C (Fd-3m), Mg on C's site, charge -1, spin 1/2, about C3v symmetry; DD-PBE0 on HSE06 geometries; total carbon spin population: 0.94 electrons; total magnesium spin population: 0.06 electrons
substitutional Si on the Se site in freestanding 1T-PtSe₂ monolayer; r2SCAN+rVV10 (remark: a lower bound, as the guest's own compounds aren't counted; not checked against measurements); E_form of the neutral defect, Pt-rich, Si reference: diamond-structure bulk: 0.49 eV; E_form of the neutral defect, Se-rich, Si reference: diamond-structure bulk: 1.02 eV
α-cristobalite SiO₂(101) surface with 4.9 single silanol groups/nm², reaction O-AlMe2* + OH → O-AlMe(CH2)* + H2O (hydrogen abstraction by a radical; following O-H* + AlMe3 → O-AlMe2* + CH4; the grafted Al is bonded to one O and one OH of the surface), computational cell spanning 1.63 nm^2; rev-vdW-DF2//r2SCAN+rVV10 (remark: not checked against measurements); ΔE_rxn (separated reactants → separated products): -0.97 eV; net energy change for adsorption plus surface reaction, starting from separated reactants and excluding product desorption: -1.14 eV; E_des of the gas-phase product: 0.17 eV
the gas-phase dissociative ionization e⁻ + Sn(NHMe)(NEtMe) → Sn(NEtMe) + NHMe⁺ (rearranged) + 2 e⁻; r2SCAN-D4//ωB97X-D3(BJ) (remark: not checked against measurements); thermochemical reaction threshold ΔE(0 K): 8.91 eV
a free-standing (001) film of 6 cation layers cut from monoclinic (P21/c) Hf0.5Zr0.5O2, Hf and Zr in alternate planes, with 2 HCl taken up on each face per 27 Å² cell; r2SCAN+rVV10 (remark: not checked against measurements; sensitive to the arrangement of H); mean bond distance from O to its 4 nearest-neighbor cations at the surface where the vacuum level is higher: 2.22 Å; average Bader charge of 4-fold cation-coordinated oxygen at the higher-vacuum-level surface: -1.36 e; average bond length d of OH with 2 cation neighbors on the higher-vacuum-level side: 2.07 Å; mean q_Bader of OH bound to 2 cations (face with higher E_vac): -0.65 e
GaN, B on the Ga site complexed with F on the N site (B(Ga)–F(N)), charge 0, atom: F with 1 B at 1.44 Å, part of the defect; r²SCAN; ground-state Bader charge of F: -0.91 e
the asymmetric 83° grain boundary (0 1 -3)/(-5 6 7) in D022 Al3Ti; LAK + Landauer transport (remark: the same calculation in r2SCAN missed its lab check on pure metals' clean boundaries; a form of nearly equal energy has another resistance); Sharvin-corrected specific resistance: 2.45 fΩ m²; R̄ (incident from (0 1 3̄) grain): 56.4 %; R̄ (incident from (5̄ 6 7) grain): 55.5 %; Landauer G/A: 0.2285 ×10¹⁵ S/m²
hexagonal CdSe, Ge on the Se site (Ge(Se)); HSE (remark: a further charge may be stable); most positive stable charge: 4 e; lowest value of q among the stable charge states: -1 e
near-interface Si2O≡Si• center with added H in HfO₂/Si(001), 0.6 Å from the bottom HfO₂/Si(001) interface (interface 2), on the Si side; HSE (remark: one site in one model); net spin magnetic moment in charge state 0: 0.00 μ_B
pristine Ru(0001), RuO4 adsorbed on a full inhibitor layer of HCOOH (bound by HCOOH → CHO2* + ½ H2; 7.6 per nm²), 1.57 nm² periodic slab model; transition-state theory on r2SCAN+rVV10 (remark: not checked against measurements; with estimated vibrations); activation energy for molecular desorption from the Arrhenius equation at 250 °C: 1.53 eV; log10 of the prefactor of molecular desorption in s⁻¹ at 250 °C: 17.2; log10 of the molecular desorption rate constant in s⁻¹ at 150 °C: -1.0; log10 of the molecular desorption rate constant in s⁻¹ at 250 °C: 2.5; log10 of the molecular desorption rate constant in s⁻¹ at 350 °C: 4.8
amorphous Si₃N₄ film surface with NH₂ and NH site densities of 4.3 and 4.3 nm⁻², respectively, reaction Ru(tmm)(CO)3 → Ru(tmm)(CO)2* + CO (Ru(tmm)(CO)3 = tricarbonyl(trimethylenemethane)ruthenium) at a full inhibitor layer of butylamine (bound by BuNH2 → C4H11N*; 1.7 per nm²), 1.16 nm² periodic slab model; rev-vdW-DF2//r2SCAN+rVV10 (remark: not checked against measurements; an unconfirmed saddle; its edge-sharing tetrahedra may be unusually reactive; one patch of a glass that a learned potential made; the reference layer relaxed to a lower form; the slab has a lower form); ETS − E(separated reactants): 1.19 eV; barrier height measured from the adsorbed state: 1.87 eV; ΔE‡ shift of the TS level by the inhibitor (inhibited − uninhibited, best site on each): 0.21 eV
hydroxylated (1̄11) surface of monoclinic HfO₂ with 2.3 terminal OH/nm² and 2.3 bridging OH/nm², band of the O-H stretch of hydrogen-bonded OH bonded to two Hf (the higher in wavenumber of 2 such; one mode per cell) at the reacting site after the step O-H* + Hf(OMe)4 → O-Hf(OMe)3* + MeOH, slab model with a cell area of 1.3 nm²; r2SCAN+rVV10 (remark: such values missed their lab check in r2SCAN+rVV10; the product may have lower forms; rough for a hydrogen-bonded group); ν_anh (Morse estimate): 3244 cm^-1
hydroxylated wurtzite ZnO(0001), with 5.6 bridging OH per nm², inhibitor layer of butanethiol (bound by BuSH + OH* → C4H9S* + H2O), 1.44 nm² cell, 0.7 molecules per nm²; r2SCAN+rVV10; mean d(S-Zn) of the bonds to the surface: 2.43 Å; average Bader charge on each molecule's largest adsorbed fragment: -0.57 e; inhibitor-induced change in the dipole moment of the cell, relative to the uninhibited surface, positive if its positive end points away from the surface: -0.30 e Å
Sn–O bond cleavage in Sn(OH)₃-OSn(OH)₃ (a cluster model of SnO₂) by H₂SO₄ in aqueous solution, explicit solvation by 3 extra waters, 1 molar etchant in preassociated form, bond from metal to entering group formed first; ωB97M-V/C-PCM//B3LYP-D4 (remark: this method missed its lab check; includes the metal's uptake of water; the metal may hold too few waters; forms with a further bridge, which can be much lower, were left out); ΔG of the reactant complex vs. separated reactants (25 °C): -117.0 kJ mol⁻¹; ΔG of TS1 for Sn-O bond formation at 25 °C with respect to the separate reactants: -83.5 kJ mol⁻¹; Gibbs free energy of the first intermediate (bond intact, new non-water ligand on the metal) relative to the separated reactants at 25 °C: -158.3 kJ mol⁻¹; relative Gibbs energy ΔG of INT2 (bond uncleaved, incoming non-water group bound to the metal, 25 °C, separated reactants as zero): -93.1 kJ mol⁻¹; TS3 free energy vs. free reactants (Sn-O bond rupture, 25 °C): -94.7 kJ mol⁻¹; ΔGPC relative to isolated reactants (T = 25 °C): -95.2 kJ mol⁻¹
the reactant complex of the gas-phase oxidative addition MoCl4 + SiH4 → MoH(SiH3)Cl4, triplet; ωB97X-D3(BJ); S_rel (298 K, 1 bar, separated reactants as zero): -118.5 J/(mol K); net Hirshfeld charge on the first reactant moiety: -0.07 e; net spin population on the first reactant fragment: 1.98
rutile TiO₂, Pt interstitial (Ptᵢ); DD-RSH-CAM (remark: a lower state may be missing; spin-orbit coupling matters here, and is left out; less sure for a partly filled d or f shell; this method missed its lab check); transition level ε(2+/4+) measured from the VBM: 2.78 eV; transition level ε(2+/4+) measured down from the CBM: 1.30 eV